First-principles data

ZrNbN2 (P63mc)
functional: LDA
average DOS within approximately ±0.4 eV of the Fermi level: 0.374 states/eV per atom

Mg2Ag5Cu (Pbam)
functional: r2SCAN
lattice constant a: 5.673 angstrom
cell length b: 11.32 angstrom
c lattice constant: 4.163 angstrom

Ti2SnPtSe8 (C2/m), sheet, 1L nanosheet
functional: HSE06+D3
ionization energy: 5.75 eV

wakefieldite (YVO4), Ir incorporated on the Y sublattice, 1 in every 6 substituted
functional: PBEsol
lattice constant a: 7.081 angstrom
c lattice constant: 6.191 angstrom
ΔV/V (per-atom volumes): -1.650 %

MgLa2 (Cmcm)
functional: PBEsol
volume: 31.6 Å³ per atom

(110) TaW2Mo4 surface (I4mm), thickness t = 8.9 Å
functional: r2SCAN
mean distance to the closest neighbouring atom: 2.654 angstrom
geometric slab thickness excluding atomic radii: 6.746 angstrom
closest atom–atom distance: 2.617 angstrom

Mn3SnC (Pm-3m), Cl substituting for C, 1 in 7
functional: r2SCAN
remark: doubtful
substitution energy E_sub: 1.38 eV

Li2PtH6 (Fm-3m)
functional: HSE06
calculated widest band gap in the vicinity of the Fermi level: 3.885 eV
calculated E_gap (HOMO-LUMO): 3.885 eV

SrZn2AlGe (C2)
functional: PBEsol
volume: 19.7 Å³ per atom

Ca2Ti2SnO8 (C2/m)
functional: HSE06
remark: doubtful: it includes the strain energy of another functional's geometry
formation energy: -2.93 eV/atom

(110) NbW2Mo4 surface (Fmmm), thickness t = 5.1 Å
functional: LDA
average DOS within approximately ±0.2 eV of the Fermi level: 1.077 states/eV per atom

NbAgGa2 (P4/mmm)
functional: PBEsol
average DOS within approximately ±0.4 eV of the Fermi level: 0.328 states/eV per atom

Hf2TiZrO8 (I-4)
functional: PBEsol
remark: doubtful: the cell and its end members may not have kept one structure
mixing energy relative to Hf3ZrO8 and Ti3ZrO8 in the I-42m structure: -23.53 meV per atom

BaCd, (110) film, around 9 angstroms thick, outermost barium swapped out for yttrium
functional: LDA
average DOS within approximately ±0.2 eV of the Fermi level: 1.205 states/eV per atom

(010) Mg2Rh3Si surface (Cmmm), thickness t = 12.7 Å
functional: r2SCAN
E_surf: 1.91 J m⁻²

InGa3Al2N6 (Pmm2), O incorporated on the N sublattice (site 4 of 4), doped with 16.7% oxygen
functional: r2SCAN
lattice constant a: 3.222 angstrom
cell length b: 9.648 angstrom
c lattice constant: 4.633 angstrom
average distance from the dopant site to its 4 nearest neighbors: 2.048 angstrom
ΔV/V (per-atom volumes): 2.941 %

Ti3IrCo2 (P4/mmm)
functional: r2SCAN
average DOS within approximately ±0.4 eV of the Fermi level: 0.719 states/eV per atom
spin polarisation of the electronic states near the Fermi level: 49.26 %
largest single-site spin moment (m_max): 1.407 μ_B

Mg4AgIn5, (110) film, around 9 angstroms thick, outermost indium swapped out for cadmium
functional: PBEsol
work function Φ: 3.96 eV

(11-20) corundum-type In2O3 surface (R-3c), thickness t = 5.5 Å
functional: HISS
calculated bandgap: 3.02 eV
observed: bulk In2O3 (corundum (α), R-3c): optical gap 3.7 eV

NiSe (P63/m)
functional: GAM
remark: doubtful: it includes the strain energy of another functional's geometry
formation energy: -0.04 eV/atom
observed: NiSe (phase not stated): formation enthalpy -14.7 kcal/mol (precipitated)

Zr2Pd9Ge (P4/mmm), Nb substituting for Zr, 1 in 4
functional: TM
remark: doubtful: it includes the strain energy of another functional's geometry
substitution energy E_sub: 1.77 eV

Ag2InAsSe4 (Aem2)
functional: PBEsol
remark: doubtful
m_e*: 0.31 m_e

ZnSn2 (Fm-3m)
functional: BEEF-vdW
remark: doubtful
average DOS within approximately ±0.4 eV of the Fermi level: 0.361 states/eV per atom

La6SnO12 (R-3), neutral La vacancy defect, simulation box of 38 atoms
functional: r2SCAN
average DOS within approximately ±0.4 eV of the Fermi level: 1.033 states/eV per atom